Hf4Ru3Co [Pmmm] by r2SCAN (remark: doubtful: it includes the strain energy of another functional's geometry) -> formation enthalpy -0.76 eV atom⁻¹
L21 MnCo₂Al by OFR2 -> atomic volume 11.1 Å³ per atom
PtPdAgGa [P4mm, #99] by PET-OMAD-S (machine-learned potential) (remark: without LO-TO splitting) -> highest optical phonon frequency at Γ 223 1/cm
Hf₇SiC₂N₂ [Pmm2, #25] by HSE06 -> mean density of states in a window of roughly ±0.4 eV centred on E_F 0.337 states/eV per atom